Ru3NbSc2 (Cmmm) / r2SCAN meta-GGA / elastic stiffness constant C11 294 GPa / elastic stiffness constant C12 147 GPa / elastic stiffness constant C13 96.5 GPa / elastic stiffness constant C22 299 GPa / elastic stiffness constant C23 106 GPa / elastic stiffness constant C33 364 GPa
Na3NpO6H2 (Fdd2) / r2SCAN meta-GGA / elastic stiffness constant C11 56.2 GPa / elastic stiffness constant C12 17.8 GPa / elastic stiffness constant C13 40.3 GPa / elastic stiffness constant C22 70.6 GPa / elastic stiffness constant C23 28.2 GPa / elastic stiffness constant C33 83.9 GPa
Al9Ni3Mg2 (C2/c) / r2SCAN meta-GGA / elastic stiffness constant C11 184 GPa / elastic stiffness constant C12 105 GPa / elastic stiffness constant C13 53.6 GPa / elastic stiffness constant C22 187 GPa / elastic stiffness constant C23 56.8 GPa / elastic stiffness constant C33 179 GPa
LiRuSn4 (I4/mcm) / r2SCAN meta-GGA / elastic stiffness constant C11 163 GPa / elastic stiffness constant C12 33.5 GPa / elastic stiffness constant C13 40.4 GPa / elastic stiffness constant C33 151 GPa / elastic stiffness constant C44 42.3 GPa / elastic stiffness constant C66 66.6 GPa
Sc4C2SbTe (P-6m2) / r2SCAN meta-GGA / elastic stiffness constant C11 186 GPa / elastic stiffness constant C12 60.8 GPa / elastic stiffness constant C13 68.1 GPa / elastic stiffness constant C33 192 GPa / elastic stiffness constant C44 64.7 GPa
IrRhP (F-43m) / r2SCAN meta-GGA / elastic stiffness constant C11 573 GPa / elastic stiffness constant C12 126 GPa / elastic stiffness constant C44 56.3 GPa
Sr3Ba2Si4 (P21/c) / r2SCAN meta-GGA / elastic stiffness constant C44 27.8 GPa / elastic stiffness constant C55 28.6 GPa / elastic stiffness constant C66 29.9 GPa / elastic stiffness constant C15 -6.1 GPa / elastic stiffness constant C25 1.8 GPa / elastic stiffness constant C35 -2.0 GPa
CoCuSrF6 (C2) / r2SCAN+U / elastic stiffness constant C11 103 GPa / elastic stiffness constant C12 52.7 GPa / elastic stiffness constant C13 57.5 GPa / elastic stiffness constant C22 113 GPa / elastic stiffness constant C23 55.2 GPa / elastic stiffness constant C33 81.4 GPa